Simulation summary

compound; space group; case; functional; result; measured
indium gallium aluminum oxide (In2GaAlO6); P-6m2; under biaxial strain of +2.4% in the (0001) plane; DFT (LDA); calculated minimum vertical band gap 1.929 eV; -
Rb2ZnGeSe4; I-42m; -; hybrid DFT (HSE06); calculated minimum vertical band gap 3.113 eV; -
In2PSb; Pmc21; -; r²SCAN0; calculated minimum vertical band gap 1.344 eV; -
Cu2HgBrCl2I; P1; (001) in-plane biaxial strain of +1.6%, no out-of-plane cell relaxation; hybrid DFT (HSE06); "calculated minimum vertical band gap 1.745 eV; energy relative to the unstrained structure 1.799 meV atom⁻¹; mean in-plane normal stress in the tension-positive convention 0.606 GPa"; -
HgSe (mercury(II) selenide); Pnma; under biaxial strain of -1.5% in the (100) plane; HSE06+D3(BJ); "calculated minimum vertical band gap 0.766 eV; energy relative to the unstrained structure 2.636 meV atom⁻¹; mean in-plane normal stress in the tension-positive convention -1.060 GPa"; unstrained HgSe (F-43m): band gap 0.0 eV (zero-gap material)
cadmium hafnium oxide (Cd2HfO4); C2/m; under biaxial strain of +0.75% in the (001) plane; DFT (PBEsol); calculated minimum vertical band gap 1.765 eV; -
strontium copper bismuth telluride (SrCuBiTe3); P21/m; in the unit cell of BaCuBiTe3; hybrid DFT (HSE06); calculated minimum vertical band gap 1.260 eV; -
cristobalite-type boron arsenate; -; (110) in-plane biaxial strain of +2.4%, no out-of-plane cell relaxation; GW (G0W0@r²SCAN); calculated minimum vertical band gap 8.362 eV; -